Calculated properties

m-HfO2, Sr–H defect pair (Sr_Hf–H_i), net spin 0 μB at charge +1 and 1 μB at charge 0
functional: r2SCAN meta-GGA
remark: one charge is never the lowest (negative U); such values missed their lab check
effective phonon energy (charge +1, along the +1/0 configuration coordinate): 37 meV
relaxation energy (charge 0, from the geometry of charge +1): 3.93 eV
Huang Rhys factor (charge 0, from the geometry of charge +1): 150
effective phonon energy (charge 0, along the +1/0 configuration coordinate): 25 meV